H/Si0.5Ge0.5(100)-(2×1) at a coverage of one H on each dimer atom, etch step (*GeH)(*Si)2Si(OH) + H2O(g) + H2O(g) → (*Si)2Si(OH)2 + *GeH2 + H2O(g) (H2O breaking the Si-Ge dimer bond, with a second H2O as the proton's relay), at the Si that starts bonded to O at 1.66, Si at 2.35, Si at 2.36 and Ge at 2.47 Å, whose 2.47 Å bond breaks, 1.22 nm² cell by transition-state theory on HSE06-D3(BJ)//r²SCAN+rVV10 with a ωB97M-V cluster correction (remark: r2SCAN+rVV10 missed its lab check on barriers; one random arrangement of the alloy; the saddle may be that of another motion) -> log₁₀[k(25 °C)/s⁻¹] for reaction from the adsorbed complex -4.4, log₁₀[k(250 °C)/s⁻¹] for reaction from the adsorbed complex 2.3, log₁₀[k(600 °C)/s⁻¹] for reaction from the adsorbed complex 5.8
gaseous AuI2, name: gold diiodide by binary-encounter-Bethe (BEB) theory on Hartree-Fock orbitals with an ωB97M-V threshold (remark: not checked against measurements) -> kiz (Maxwellian, Te = 2 eV) 7.5e-16 m³/s
zinc blende aluminum phosphide, Zn_i, charge +2, no free-carrier scattering, 1e20 defects/cm³ by r²SCAN + T-matrix and Boltzmann transport (remark: this method missed its lab check on dopants that give free carriers; the defect's scattering is probably a little low) -> lattice thermal conductivity κL at 200 K 61.7 W/m-K, lattice thermal conductivity κL at 400 K 35.2 W/m-K, lattice thermal conductivity κL at 600 K 25.6 W/m-K
thermal ALD of CuAl on Al/Cu-terminated η2-CuAl(001) (axes b < c < a) from [CuI]3, then Al(CH3CH(CH2)CH3)3, doses: 10 Pa for 2 s then 100 Pa for 10 s, with 5 s purges by a mean-field microkinetic model on r²SCAN+rVV10//rev-vdW-DF2 (worse than guessing on published processes) (remark: this model missed its lab check; growth may be false or begin too cold, as the functionals may put it too far downhill; growth from the precursor alone may be false; unlimited, CVD-like growth from an endless supply of gas, off the film's composition, with solid CuI favoured; the amount may depend on the film's assumed reach; the co-reactant alone keeps depositing its own metal) -> net Al deposition per ALD cycle at 200 °C 6600 atoms/nm², net Cu deposition per ALD cycle at 200 °C 110 atoms/nm²